Simulation summary

GGA-PBEsol run on MgLa2GeO6 (C2/m) finished: effective mass of electrons = 0.71 m_0
r²SCAN run on AlScZnSSe3 (P1) finished: effective mass of electrons = 0.83 m_0
r²SCAN run on lithium hexafluorotitanate (Fm-3m) (remark: doubtful) finished: effective mass of electrons = 6.49 m_0
optB88-vdW run on Sc2S2Se (Immm) (remark: doubtful) finished: effective mass of electrons = 0.47 m_0
HISS run on TaIn2AsO8 (Cmmm) finished: effective mass of electrons = 0.62 m_0
WC run on ordered Al1.5Ga0.5S3 (P1) finished: effective mass of electrons = 0.35 m_0
EV93 run on InB4PSb2As2 (P1) (remark: doubtful) finished: effective mass of electrons = 0.36 m_0
WC run on ScMgNS (P4/mmm) finished: effective mass of electrons = 0.35 m_0
r²SCAN run on SnGe4O9 (C2) finished: effective mass of electrons = 1.22 m_0
r²SCAN+D3(BJ) run on SnZrRa2O6 (Fm-3m) finished: effective mass of electrons = 0.45 m_0
HISS+SOC run on SnCdNa2Te4 (I-4) finished: effective mass of electrons = 0.26 m_0
GLLB-SC run on Mg2CaSb2 (P-3m1), +2% (0001) biaxial strain finished: effective mass of electrons = 0.32 m_0
r²SCAN run on BSbO4 (F-43m) finished: effective mass of electrons = 0.53 m_0
DFT-LDA run on Sb2SnSe5 (P1) finished: effective mass of electrons = 0.68 m_0
r²SCAN run on Sr3SbBr3 (Pm-3m) finished: effective mass of electrons = 0.41 m_0
GGA-PBEsol run on Cd4BeSeTe4 (R3m) finished: effective mass of electrons = 0.08 m_0
r²SCAN+D3(BJ)-ATM run on ZrBi2ZnO6 (R3) finished: effective mass of electrons = 0.67 m_0
GGA-PBEsol run on CsKPdH2 (R3m) finished: effective mass of electrons = 0.77 m_0
rVV10 run on In2Sc3YN6 (P2/m) finished: effective mass of electrons = 0.23 m_0
rVV10 run on Al4O4I3Br (Cm) finished: effective mass of electrons = 0.25 m_0
GGA-PBEsol run on CdSrOTe (P63mc) finished: effective mass of electrons = 0.17 m_0
GGA-PBEsol run on NaCa2InCl6 (R3) finished: effective mass of electrons = 0.85 m_0
LDA (VWN) run on Bi4Te4SeS (P2/m) (remark: doubtful: the gap is so narrow that the bands may be inverted) finished: effective mass of electrons = 0.07 m_0
rVV10 run on SrTe2O6 (R3) finished: effective mass of electrons = 2.50 m_0
rMS-RPBEl run on LiCa2AsO (P4/mmm) finished: effective mass of electrons = 0.25 m_0
DFT-LDA run on ScAl4Sb4P (I-4) (remark: doubtful) finished: effective mass of electrons = 0.59 m_0
r²SCAN run on BaSrSi4 (F-43m) finished: effective mass of electrons = 0.19 m_0
GGA-PBEsol run on GaInBP3 (P3m1) (remark: doubtful: the gap is so narrow that the bands may be inverted) finished: effective mass of electrons = 0.14 m_0
BEEF-vdW run on Al5P3As2 (Cm) (remark: doubtful) finished: effective mass of electrons = 0.34 m_0
r²SCAN run on RhMgKCl6 (P312) (remark: doubtful) finished: effective mass of electrons = 5.00 m_0
HSE run on ZrGaCN (R3m) (remark: doubtful) finished: effective mass of electrons = 0.47 m_0
GGA-PBEsol run on Al2InAg3Se6 (I-4) finished: effective mass of electrons = 0.09 m_0